Calculated properties

Crystal & Space group & Case & experimental value & Theory & Static dielectric constant ε$_0$ \\
\hline
Cs$_2$SeI$_4$ & No. 139 & - & - & r2SCAN+D4 & 6.8 \\
KNaNb2O6 & R3m & - & K0.5Na0.5NbO3 (alloy, Amm2): static permittivity 412 (single crystal, flux grown) & DFT (r2SCAN) & 52.0 \\
lithium hydride LiH & No. 160 & biaxially strained by -4.5% in the (0001) plane & unstrained LiH (Fm-3m): static permittivity 12.9 (298 K, 7Li isotope) & DFT (r2SCAN) & 11.0 \\
reidite-type HfSiO$_4$ & - & biaxially strained by +2.4% in the (110) plane & unstrained HfSiO4 (amorphous): static permittivity 15 & DFT (r2SCAN) & 15.1 \\